BEEF-vdW predicts that orthorhombic GeIn5 (Cmmm) (remark: doubtful: it includes the strain energy of another functional's geometry) has an energy of formation of 0.10 eV per atom.
PET-OMat-S (machine-learned potential) gives a neutral vacant Y site (Va_Y) (6-fold site) in trigonal N4Y3Zr2 (P-3m1) (36-atom simulation cell, with respect to the elemental phases) a defect formation energy of 3.91 eV.
GAM predicts that the (010) facet of monoclinic zinc tungstate (ZnWO4) (P2_1/c) (slab thickness = 11.7 Å) (remark: doubtful: it includes the strain energy of another functional's geometry) has a surface energy of -0.25 J/m².
PET-OMat-S (machine-learned potential) gives a Se-on-Sn substitution (Se_Sn) in tetragonal Cu2HgS4Sn (I-42m) (1 of 5 replaced) a substitution energy of 2.37 eV.
DFT-HSE06 gives a (10-10)-oriented hexagonal CHf2Zn surface (P6_3/mmc) (slab thickness = 5.6 Å) a density of states within about 0.2 eV of the Fermi level of 0.599 states/eV per atom.
MS0 gives a neutral vacant Cd site (Va_Cd) in cubic Al6Cd4O12S (I-43m) (46 atoms/cell) a net spin moment of the cell of 1.998 μB and a largest spin moment on one atom of 0.518 μB.
DFT-HSE06 predicts that Pd substituting for Ag (14-fold site) in SrAg6Sn2 (P4/mmm) (1 in 24) (remark: doubtful: it includes the strain energy of another functional's geometry) has a substitution energy of -0.58 eV.
DFT-PBEsol predicts that a neutral Cr vacancy in Ag2CrO2 (P-3m1) (35-atom cell) has a density of states within about 0.4 eV of the Fermi level of 0.358 states/eV per atom, a spin polarisation near the Fermi level of 83.58 %, a net spin moment of the cell of 12.84 μB and a largest spin moment on one atom of 1.869 μB.
WC gives a Ni-on-Al substitution (Ni_Al) in scandium aluminate perovskite (Pnma) (1 of 8 replaced) a net spin moment of the cell of 1 μB and a largest spin moment on one atom of 0.737 μB.
DFT-HSE06 predicts that neutral interstitial P (P_i) in triclinic As2PTe3Y6 (P-1) (36-atom simulation cell, with respect to the elemental phases) (remark: doubtful: it includes the strain energy of another functional's geometry) has a defect formation energy of 1.45 eV.
DFT-r2SCAN gives a (11-20)-oriented rhombohedral Au2BiIn2Sn surface (R3m) (slab thickness = 4.6 Å) (remark: doubtful) a work function of 4.25 eV.
DFT-PBEsol predicts that the (001) surface of rock-salt ThC (Fm-3m) (13.2 Å film) has a surface energy of 1.00 J/m².
PET-OMAD-S (machine-learned potential) predicts that neutral N in an interstitial position (N_i) in monoclinic ordered W0.5Mo4.5Ge3 (C2) (32-atom simulation cell, with respect to the elemental phases) has a defect formation energy of 1.00 eV.
DFT (LDA) gives a (100)-oriented slab of GeRu2Ta (slab thickness of about 8 Å, indexed in the ordered cell, Ru atoms nearest the surface replaced with Fe) a net moment of 0.35 μB per atom.
DFT-PBEsol gives monoclinic MoRu6 (C2/m) a computed band gap of 0.00 eV.
DFT-r2SCAN gives the (010) surface of Y2S3 (Pnma) (5.7 Å film) a surface energy of 0.90 J/m².